Calculated properties

DD-PBE0 on r2SCAN geometries predicts that an Ni atom inserted into amorphous GeO2 (averaged over the lowest-energy site in each cell) (remark: not checked against measurements; a learned potential made the glass; charge or spin leaves the guest in some cells; an electronic state is unsure) has an E(0/1-) - E_VBM of 7.44 eV.
DD-RSH-CAM + a hydrogenic model with r2SCAN's band mass predicts that Cl on O's site in MgZnO2 in Pmc21 (an ordered alloy, on the 2a site with 2 Mg + 2 Zn neighbours at a mean 1.98 Å) (remark: the host's gap may be too wide; this method missed its lab check) has an E(1+/0) - E_VBM of 5.65 eV and an E_CBM - E(1+/0) of 0.08 eV.
HSE06 hybrid DFT gives a Ga_i center in zinc-blende GaP (net spin moment: 1 μB for charge +2, 0 μB for charge +1, metastable defect configuration for charge +1) an E(2+/1+) - E_VBM of 0.63 eV and an E_CBM - E(2+/1+) of 1.63 eV.
HSE06 hybrid DFT predicts that a Cl_i center in InAl3P4 in P-43m, cubic (chemically ordered alloy) (remark: a lower state may be missing; the guest may have taken a host atom's site; a charge may not be stable; the host's gap may be too narrow; this method missed its lab check) has an E(3+/1+) - E_VBM of 0.02 eV and an E_CBM - E(3+/1+) of 2.38 eV.
DD-RSH-CAM predicts that a C_In center in InAlP2 in P-4m2, tetragonal (remark: a charge may not be stable; this method missed its lab check) has an E(1+/0) - E_VBM of 1.45 eV, an E_CBM - E(1+/0) of 0.92 eV, an E(0/1-) - E_VBM of 1.62 eV and an E_CBM - E(0/1-) of 0.76 eV.
rev-vdW-DF2 predicts that an adatom of Ni on free-standing monolayer WS2 (2H) under 4% biaxial tension (remark: such values missed their lab check) has an E(1+/0) - E_VBM of -0.26 eV, an E_CBM - E(1+/0) of 1.27 eV and a Fermi-level position of the +1/0 charge-state transition, with the vacuum level as zero of -6.00 eV.
HSE06 hybrid DFT gives a nearest-neighbor Au_Si–Se_Si pair in diamond cubic Si in Fd-3m, cubic (lowest-energy configuration for each charge state) an E(0/1-) - E_VBM of 0.98 eV, a pressure dependence of the (0/-1) level above E_V, d(E_T − E_V)/dP of -3 meV/GPa and a rate of change with pressure of E_C − E_T for the (0/-1) level of -15 meV/GPa.
r2SCAN with HSE06 band edges gives a H_i center in GaAl3P4 in P-43m, cubic (chemically ordered alloy) (remark: a lower state may be missing) an E(1+/1-) - E_VBM of 1.38 eV and an E_CBM - E(1+/1-) of 0.92 eV.
r2SCAN meta-GGA gives a Cr_B center in BN in F-43m, cubic (μ_tot(q = 0) = 3 μB, μ_tot(q = -1) = 4 μB) (remark: this method missed its lab check) an E(0/1-) - E_VBM of 3.90 eV and an E_CBM - E(0/1-) of 1.10 eV.
r2SCAN with HSE06 band edges gives Ni on Al's site in MgAl2O4 spinel in Fd-3m (remark: less sure for a partly filled d or f shell; the host's gap may be too narrow; this method missed its lab check) an E(1+/0) - E_VBM of 2.32 eV, an E_CBM - E(1+/0) of 4.86 eV, an E(0/1-) - E_VBM of 3.09 eV and an E_CBM - E(0/1-) of 4.09 eV.
DD-RSH-CAM gives a Co_Ta center in B-Ta2O5 in C2/c, monoclinic (remark: less sure for a partly filled d or f shell; this method missed its lab check) an E(2+/1-) - E_VBM of 1.91 eV, an E_CBM - E(2+/1-) of 3.74 eV, an E(1-/2-) - E_VBM of 2.14 eV, an E_CBM - E(1-/2-) of 3.50 eV, an E(2-/3-) - E_VBM of 3.08 eV and an E_CBM - E(2-/3-) of 2.57 eV.
HSE06 hybrid DFT gives a Pt_Cd center in hexagonal CdSe (remark: spin-orbit coupling matters here, and is left out; less sure for a partly filled d or f shell) an E(1+/0) - E_VBM of 0.55 eV, an E_CBM - E(1+/0) of 1.04 eV, an E(0/1-) - E_VBM of 1.44 eV and an E_CBM - E(0/1-) of 0.14 eV.